Simulation summary

| Formula | Symmetry | System | Method | Remark | Result |
|---|---|---|---|---|---|
| Ni2CoTi2Si4(11-20) | P3m1 | 3.8 Å thick layer | BEEF-vdW | - | DOS within ~0.2 eV of E_F 0.769 states/eV per atom |
| GaYSe2(11-20) | R-3m | 10.1 Å thick layer | DFT (PBEsol) | - | IP 3.71 eV |
| Mg2Al3B10 | P6/mmm | Ga substituting for Al (site 1 of 2), 16.7% Ga | HLE17 | - | DOS within ~0.4 eV of E_F 0.108 states/eV per atom |
| Bi3Ac2Li4Rb2Sb | Cm | - | hybrid DFT (HSE06) | - | formation enthalpy -0.85 eV atom⁻¹ |
| bismuth selenobromide (BiSeBr) | - | isolated sheet | HSE12s | doubtful | electron affinity χ 4.97 eV |
| Ru2Co3 | Immm | (001) surface, 12.6 Å film | DFT (PBEsol) | - | calculated energy band gap 0.00 eV |
| InZnAgTe3(010) | Cm | 4.5 Å thick layer | PET-OMat-S (machine-learned potential) | - | surface energy per unit area 0.18 J m⁻² |
| RuLa2CaO6 | P2_1/c | neutral lanthanum self-interstitial (La_{i}), 40-atom cell, chemical potentials of the pure elements | DFT (r2SCAN) | - | formation energy 2.50 eV |
| PdGdKO3(100) | C2/m | 6.3 Å thick layer | DFT (PBEsol) | - | maximum local spin moment 6.833 Bohr magnetons |
| Ti3B3N(001) | Cmcm | 7.5 Å thick layer | DFT (PBEsol) | - | DOS within ~0.2 eV of E_F 0.484 states/eV per atom |
| MoTaS4 | P1 | neutral missing tantalum atom (v_{Ta}), 36-atom cell, chemical potentials of the pure elements | MACE-MPA-0 (machine-learned potential) | doubtful: it includes the strain energy of another functional's geometry | formation energy 5.74 eV |
| SrNi2Mg3 | P6/mmm | - | hybrid DFT (HSE06) | - | bulk elastic modulus 50 GPa |
| Zr5N5O2 | C2/m | neutral missing oxygen atom (v_{O}), 36-atom cell, chemical potentials of the pure elements | SevenNet-0 (machine-learned potential) | - | formation energy 5.51 eV |
| AuPd5(100) | C2/m | 4.5 Å thick layer | AM05 | - | work function φ 5.26 eV |
| Ta3MoN2 | P3m1 | S substituting for N (next to 6 Ta), 1 in 8 | HSEsol | - | DOS within ~0.4 eV of E_F 0.440 states/eV per atom |
| VY2O5 | C2/c | niobium-for-vanadium substitution (Nb_{V}), substituted fraction x = 1/4 | PBEsol+U | - | net spin magnetic moment per cell 4 Bohr magnetons; maximum local spin moment 1.812 Bohr magnetons |